First-principles data

crystal & case & theory & remark & BE(C 1s) relative to E$_{vac}$ of the surface prior to adsorption (single-line experimental calibration) [eV] \\
\hline
hydroxylated α-cristobalite SiO$_2$(101) (single silanols, 4.9 OH/nm²) & C atom (in C7H20HfN3; bonded to 3 H and N; one of 3 alike) of the adsorbed product of the step O-Hf(NEtMe)3* + MeNH2 → O-Hf(NHMe)(NEtMe)2* + HNEtMe (earlier: Hf(NEtMe)4 binds at O-H and loses NEtMe as HNEtMe), 0.61 nm⁻² coverage & HSE06 ΔSCF on r²SCAN+rVV10 geometries & its lab check passed, but had no case like this; the product may have lower forms & 290.87 \\